Compound & Space group & Method & Remark & Result \\
\hline
La2AlPb & Amm2 & MS0 & - & volume 31.3 Å^3/atom \\
full-Heusler Rh$_2$MnSb & Fm$\bar{3}$m & HSE06 hybrid DFT & - & average DOS within approximately ±0.2 eV of the Fermi level 0.194 states/eV per atom; spin polarisation of the electronic states near the Fermi level 79.23 %; maximum site-projected spin moment 4.339 μB \\
Pt$_2$ZrS$_6$ & C2/m & DFT-LDA & doubtful & direction-averaged hole mass m$_h$ (harmonic mean) 1.457 m_e \\
LuMg$_2$As$_2$ & P$\bar{3}$m1 & PET-OMAD-S (machine-learned potential) & - & bulk modulus 61 GPa \\
ZrZn & P4/nmm & HSE06 hybrid DFT & - & theoretical energy band gap 0.00 eV \\
Zn$_2$Sn$_2$AsBiSb$_2$ & C2 & GGA-PBEsol & - & average DOS within approximately ±0.2 eV of the Fermi level 0.039 states/eV per atom \\
AlSnO3 & P-31m & MS-B86bl & - & average electron effective mass 0.31 m_e \\
Pb$_2$AlLiO$_6$ & R3 & DFT-LDA & doubtful: it includes the strain energy of another functional's geometry & E$_f$ -1.87 eV/atom \\